First-principles data

With DFT-r2SCAN, we obtain for B<sub>4</sub>Re<sub>4</sub>Ta<sub>7</sub> (Immm) a density of 16.92 g/cm³, a cohesive energy of 8.07 eV/atom and a states at Fermi level of 0.19 per eV per atom.
Calculations on the (11-1) surface plane of Ag<sub>2</sub>Cd<sub>3</sub>I<sub>18</sub>Mg<sub>5</sub> (C2) with r²SCAN+rVV10 yield a surface energy of 0.19 J/m².
Calculations on As<sub>2</sub>NaSn<sub>2</sub> (R-3m) with r²SCAN+rVV10 yield a net moment of 0.00 μB per atom.
Calculations on AlCd<sub>2</sub>Cs<sub>2</sub>InTe<sub>6</sub> (C2) with DFT-HSE06 yield a theoretical least direct gap of 2.13 eV, a density of 4.78 g/cm³ and an energy above competing phases of 11 meV/atom.